DFT results

rev-vdW-DF2 gives CH₂CH₂I adsorbed on the (111) surface of Ir precovered with 2.5 Me-amd per nm² (1.61 nm² cell, Me-amd: N,N'-dimethylacetamidinate) a shortest bond from adsorbate C to surface Ir of 2.13 Å, a C-H bond length within the adsorbate of 1.10 Å, a C-C bond length within the adsorbate of 1.48 Å and a C-I bond length within the adsorbate of 2.31 Å.